Calculated properties

Within DD-r2SCAN, V(Hf) in HfO2 (Pca2_1) (net spin 1 μB at charge -1 and 0 μB at charge -2) (remark: such values missed their lab check) is found to have a full width at half maximum of the emission band at 0 K for electron capture at charge -1 of 0.62 eV and an emission FWHM at 0 K for hole capture in charge state -2 of 0.54 eV.

Ca(Si) in 4H-SiC (P6_3mc) (on the quasi-cubic site of Si, net spin 1 μB at charge -1 and 0 μB at charge -2) was studied in DD-r2SCAN (remark: such values missed their lab check), where its full width at half maximum of the emission band at 0 K for electron capture at charge -1 equals 0.41 eV and its emission FWHM at 0 K for hole capture in charge state -2 equals 0.36 eV.